Calculated properties

* CsCrMoF6 (cesium chromium molybdenum fluoride) (#15): r2SCAN+U nearest-neighbour bond length d(Cr–F) 2.01 angstrom, nearest-neighbour bond length d(Mo–F) 2.03 angstrom, nearest-neighbour bond length d(Cs–F) 2.96 angstrom
* TaPd2Ag intermetallic (#123): DFT (r2SCAN) nearest-neighbour bond length d(Ta–Pd) 2.77 angstrom, Ag–Ag nearest-neighbor distance 2.87 angstrom
* CoNb4Se8 (cobalt niobium selenide) (#194): DFT (r2SCAN) nearest-neighbour bond length d(Co–Se) 2.53 angstrom, nearest-neighbour bond length d(Nb–Se) 2.57 angstrom
* K2PrBiS4 (potassium praseodymium bismuth sulfide) (#10): r2SCAN+rVV10 nearest-neighbour bond length d(Bi–S) 2.85 angstrom, nearest-neighbour bond length d(Pr–S) 2.87 angstrom, nearest-neighbour bond length d(K–S) 3.17 angstrom
* KSr2OsO5 (potassium strontium osmium oxide) (#71): DFT (r2SCAN) nearest-neighbour bond length d(Os–O) 1.94 angstrom, nearest-neighbour bond length d(Sr–O) 2.44 angstrom, nearest-neighbour bond length d(K–O) 2.98 angstrom
* KNaAgPS4 (#82): DFT (r2SCAN) nearest-neighbour bond length d(P–S) 2.06 angstrom, nearest-neighbour bond length d(Ag–S) 2.57 angstrom, nearest-neighbour bond length d(Na–S) 2.77 angstrom, nearest-neighbour bond length d(K–S) 3.34 angstrom
* NdCrOS2 (#12): DFT (r2SCAN) nearest-neighbour bond length d(Cr–O) 1.96 angstrom, nearest-neighbour bond length d(Nd–O) 2.33 angstrom, nearest-neighbour bond length d(Cr–S) 2.43 angstrom
* PbHgO (lead mercury oxide) (#129): r2SCAN+rVV10 nearest-neighbour bond length d(Pb–O) 2.32 angstrom, Hg–Hg nearest-neighbor distance 3.25 angstrom
* MnCu4Zn3 intermetallic (#166): DFT (r2SCAN) nearest-neighbour bond length d(Cu–Zn) 2.49 angstrom, nearest-neighbour bond length d(Mn–Cu) 2.56 angstrom
* Zr2As (zirconium arsenide) (#139): DFT (r2SCAN) nearest-neighbour bond length d(Zr–As) 2.78 angstrom, Zr–Zr nearest-neighbor distance 2.79 angstrom
* Cs2UBr4F2 (#12): r2SCAN+U nearest-neighbour bond length d(U–F) 2.08 angstrom, nearest-neighbour bond length d(U–Br) 2.85 angstrom, nearest-neighbour bond length d(Cs–F) 3.17 angstrom
* CsRb2TiCl6 (cesium rubidium titanium chloride) (#59): r2SCAN+U+rVV10 nearest-neighbour bond length d(Ti–Cl) 2.41 angstrom, nearest-neighbour bond length d(Rb–Cl) 3.21 angstrom, nearest-neighbour bond length d(Cs–Cl) 3.32 angstrom